Q: What does PBEsol give for MoGeSi in No. 123?
A: The mean atomic volume is 14.0 Å3/atom.

Q: What does PBEsol give for Mg3Hf3Cu3Zn2In in No. 44?
A: The mean atomic volume is 16.8 Å3/atom.

Task: estimate the HSE06 result for Pb4S2SeTe in No. 119 (at 1.5 GPa).
Answer: computed energy band gap 0.44 eV

Task: estimate the SevenNet-l3i5 (machine-learned potential) result for L12 TiPd3 in No. 221 (+1.5% biaxial strain in the (111) plane, other dimensions held) (remark: without LO-TO splitting).
Answer: ω_max(Γ) 205 cm⁻¹

Task: estimate the HSE03 result for rock-salt titanium carbide.
Answer: mean density of states in a window of roughly ±0.2 eV centred on EF 0.104 states/eV per atom

Task: estimate the HSE06 result for Y2Ni2CSi2 in C2/m (at 1.5 GPa).
Answer: mean density of states in a window of roughly ±0.2 eV centred on EF 0.393 states/eV per atom

Task: estimate the GW (G0W0@r2SCAN) result for Ag2ZnO2 in No. 72.
Answer: computed energy band gap 1.75 eV

Q: What does SOGGA11 give for Mo2CuAl in P4/mmm (remark: without LO-TO splitting)?
A: The ω_max(Γ) is 302 cm⁻¹.

Q: What does vdW-DF-cx give for Hf3ScPd2Au6 in No. 107 (remark: doubtful: it includes the strain energy of another functional's geometry)?
A: The ΔEf is -0.76 eV atom⁻¹.

Q: What does optB86b-vdW give for lead sulfide in No. 11 (at 1.5 GPa)?
A: The computed energy band gap is 0.41 eV.
Experiment gives PbS (Fm-3m) at ambient pressure a band gap of 0.42 eV (300 K).

Q: What does r²SCAN give for AlGeSb in No. 166?
A: The mean density of states in a window of roughly ±0.2 eV centred on EF is 0.060 states/eV per atom.

Task: estimate the r²SCAN result for In2Ga2PSb3 in No. 156 (+1.6% uniaxial strain along [0001]).
Answer: ΔE vs. the undeformed cell 2.424 meV per atom and uniaxial tensile stress (negative in compression) 1.625 GPa